DFT results

Crystal & Space group & Case & experiment & Functional & Remark & Result \\
\hline
rhombohedral Al$_{4}$C$_{3}$ (0001) & - & - & - & the study of adsorption in HSE06+D4 (starting from r²SCAN's structures) & at this coverage & H adsorption energy (HSE06+D4) 1.09 eV \\
P2Se3 & P21/c & - & - & r²SCAN+rVV10 & - & B$_{0}$ 19 GPa \\
vanadium molybdenum oxide VMo$_{2}$O$_{6}$ & P4$_{2}$/mnm, #136 & - & - & HSE06 & - & net magnetic moment μ 0.00 Bohr magnetons per atom \\
Ta3B2 & P4/mbm & - & - & r²SCAN & - & G 200 GPa; tensile modulus 482 GPa \\
niobium aluminum oxide Nb$_{3}$Al$_{2}$O & P4$_{1}$32, #213 & - & - & r²SCAN & - & enthalpy of formation -0.96 eV atom⁻¹ \\
Ca$_{5}$Sb$_{2}$Te$_{2}$ & Cmce, #64 & - & - & G0W0 from r²SCAN (with r²SCAN's spin-orbit coupling added) & - & calculated direct QP gap (G₀W₀+SOC) 1.53 eV; calculated G₀W₀+SOC gap difference E$_{g}$(direct) − E$_{g}$(fundamental) 0.00 eV \\
FeSn23Ge8Te32 & Cm & - & - & r²SCAN+rVV10 & - & largest site-resolved magnetic moment 3.41 Bohr magnetons; μ_0M_s 0.00 T; lowest energy among non-FM spin configurations, referenced to FM -10 meV per magnetic atom \\
PrPd2Al & Pnma & (001) surface & - & RPBE & on (001), next to Pd and Pr & dissociative chemisorption energy of H$_{2}$ with fragments on neighbouring sites at the RPBE level -0.41 eV \\
zinc beryllium selenide Zn$_{3}$BeSe$_{4}$ & I-42m, #121 & - & - & r²SCAN+rVV10 & - & G 35 GPa; tensile modulus 90 GPa \\
SnGe$_{7}$Te$_{8}$ & R3m, #160 & H in an interstitial position & - & the study of a defect (r²SCAN+rVV10, against HSE06's band edges) & - & formation energy of the defect with the Fermi level at mid-gap, under growth conditions that favour it 1.70 eV \\
ZnAs2 & P43212 & - & - & r²SCAN & - & G 36 GPa; tensile modulus 90 GPa \\
Ca3SnF2 & Cmcm & - & - & HSE06 & - & calculated energy band gap 1.45 eV \\
Nb5Re & Cmmm & - & - & r²SCAN & - & G 51 GPa; tensile modulus 140 GPa \\
Hg2CdTeS2 & Cmc21 & - & - & r²SCAN+rVV10 & - & enthalpy of formation -0.33 eV atom⁻¹ \\
Gd-Ir-Ga compound GdIr$_{2}$Ga$_{2}$ & P4/nmm, #129 & - & - & r²SCAN & - & average energy of a set of vacancies 1.02 eV \\
indium telluride InTe$_{2}$ & Cmcm, #63 & (010) facet & - & r²SCAN+rVV10 & - & γ$_{surf}$ 0.47 J m⁻² \\
indium gallium phosphide In$_{26}$GaP$_{27}$ & F-43m, #216 & - & - & r²SCAN+rVV10 & - & density 4.73 g/cm^3; energy above the lowest-energy combination of other phases 3 meV/atom; cohesive energy E$_{c}$ 3.46 eV atom⁻¹ \\
tetragonal SrTiO3 & I4/mcm & - & SrTiO3 (Pm-3m): formation enthalpy -398.9 kcal/mol, or -3.46 eV/atom & HSE06 & - & enthalpy of formation -3.27 eV atom⁻¹ \\
scandium magnesium oxide Sc$_{2}$MgO & R-3m, #166 & N in an interstitial position & - & r²SCAN & - & change in total cell magnetisation on addition of one nitrogen atom 0.00 Bohr magnetons \\
Dy$_{5}$BS$_{4}$ & I4/m, #87 & - & - & r²SCAN & 4f moments left out & net magnetic moment μ 0.00 Bohr magnetons per atom \\
Sr-Tl compound Sr$_{5}$Tl$_{3}$ & I4/mcm, #140 & - & - & r²SCAN & - & net magnetic moment μ 0.00 Bohr magnetons per atom \\
actinium platinum telluride Ac$_{4}$Pt$_{3}$Te & Amm2, #38 & (104) facet & - & r²SCAN & - & γ$_{surf}$ 0.74 J m⁻² \\
NbSi & Pnma & - & - & r²SCAN+rVV10 & - & density 6.57 g/cm^3; energy above the lowest-energy combination of other phases 62 meV/atom; cohesive energy E$_{c}$ 6.40 eV atom⁻¹; total DOS at the Fermi energy 0.53 per eV per atom \\
Ti$_{7}$Sn$_{16}$SiO$_{32}$ & I222, #23 & - & - & r²SCANh & - & calculated E$_{g}$^SOC 1.89 eV; density 5.46 g/cm^3 \\
C16 Zr$_{2}$Ni (310) & - & without spin polarization & - & r²SCAN+rVV10 & - & γ$_{surf}$ 2.15 J m⁻² \\
Al$_{2}$SbAs (110) & P-4m2, #115 & - & - & r²SCAN & - & γ$_{surf}$ 0.92 J m⁻² \\
CdGeO$_{3}$ & C2/c, #15 & - & - & r²SCAN, with faces that a learned potential relaxed and DFT didn't & - & 5 nm particle formation energy from slabs optimized with a machine learning potential rather than DFT -1.537 eV atom⁻¹ \\
Co-Ru-Zn compound Co$_{16}$Ru$_{47}$Zn & Cm, #8 & - & - & r²SCAN & the magnetic order is undecided & largest site-resolved magnetic moment 1.38 Bohr magnetons; μ_0M_s 0.00 T; magnitude of the spin polarisation P at the Fermi energy 0.00 % \\
Co-Ir-Pd compound Co$_{7}$IrPd$_{24}$ & Pm-3m, #221 & - & - & r²SCAN & - & net magnetic moment μ 0.75 Bohr magnetons per atom \\
Na$_{4}$(O$_{2}$)$_{3}$ (01-12) & Cc, #9 & - & - & r²SCAN & - & γ$_{surf}$ 0.41 J m⁻² \\
lanthanum gallium telluride LaGaTe$_{2}$ & P2$_{1}$/m, #11 & (011) facet & - & PET-MAD, on structures that it relaxed and DFT didn't & on (011), next to Ga, La and Te & MLIP activation barrier E$_{a}$ for H$_{2}$ dissociation from the gas phase at MLIP-optimized geometries 0.87 eV; MLIP activation barrier E$_{a}$ for dissociation of adsorbed H$_{2}$ at MLIP-optimized geometries 1.01 eV; transition-state energy for H$_{2}$ dissociation (MLIP energies and geometries) 0.87 eV; dissociative adsorption energy of H$_{2}$ with fragments on neighboring sites, relaxed and evaluated with a machine-learned potential 0.84 eV \\
silver zinc indium selenide AgZnInSe$_{3}$ & Cm, #8 & - & - & HSE06 & - & calculated smallest direct gap 0.95 eV; calculated E$_{g}$^SOC 0.93 eV \\